Calculated properties

Calculations on the (001) facet of Pd-Au-Al compound PdAu<sub>3</sub>Al (C2/m, monoclinic) (film thickness 18.4 Å) with DFT-PBEsol yield a work function Φ of 4.7 eV.
Calculations on the (10-10) facet of Mg<sub>2</sub>NiSi (magnesium nickel silicide) (P6<sub>3</sub>/mmc, hexagonal) (film thickness 7.1 Å) with DFT-PBEsol yield a work function Φ of 3.5 eV.
With DFT-HSE06, we obtain for the (0001) surface of Ca3WN3 (P63/m) (5.0 Å film) a work function Φ of 2.9 eV.
Calculations on the (10-10) surface of Hf6CuAs2 (P-62m) (12.7 Å film) with DFT-r2SCAN yield a work function Φ of 3.9 eV.
Calculations on a (11-20) film of RbTeF6 (about 8 Å thick (on the ordered crystal's own axes)) with DFT-r2SCAN yield a work function Φ of 7.0 eV.
With GAM, we obtain for the (010) facet of Ca-Ir-In compound CaIrIn<sub>2</sub> (Cmcm, orthorhombic) (film thickness 10.4 Å) a work function Φ of 2.7 eV.
Calculations on the (100) facet of Ca-Ag-Zn compound CaAg<sub>2</sub>Zn<sub>2</sub> (I4/mmm, tetragonal) (film thickness 4.1 Å) with DFT-r2SCAN yield a work function Φ of 3.7 eV.
Calculations on the (110) facet of Ti-W-Ru compound Ti<sub>5</sub>WRu<sub>4</sub> (P4/mmm, tetragonal) (film thickness 8.6 Å) with DFT-r2SCAN yield a work function Φ of 4.6 eV.
Calculations on the (100) surface of Zr4IrGa (I422) (13.2 Å film) with DFT-HSE06 yield a work function Φ of 3.3 eV.
With DFT-PBEsol, we obtain for the (110) facet of Mn-Fe-Al compound MnFeAl<sub>2</sub> (Cmcm, orthorhombic) (film thickness 8.1 Å) a work function Φ of 4.7 eV.
Calculations on a slab model of the (100) surface of Fe-Ni compound Fe<sub>4</sub>Ni<sub>5</sub> (thickness ≈ 11 Å, indexed as {110} in the underlying cubic cell, Co substituted for the outermost Fe) with DFT-r2SCAN yield a work function Φ of 4.4 eV.
With DFT-PBEsol, we obtain for a slab model of the (0001) surface of Mn-Pt-Ni compound MnPt<sub>2</sub>Ni<sub>9</sub> (thickness ≈ 12 Å, indexed as {111} in the underlying cubic cell, Fe substituted for the outermost Ni) a work function Φ of 5.2 eV.